Computed values

We ran r2SCAN on a substrate-free layer, 1.14 nm thick, parallel to the (110) plane of Cu (Fm-3m, no. 225) (9 atomic layers, with 5.5 Cl atoms/nm² adsorbed in an ordered layer on the top face) and found that its perpendicular offset Δz of Cl above the highest-lying atom of the film is 1.82 Å and its minimum distance between adsorbed Cl and its nearest Cu neighbor is 2.22 Å.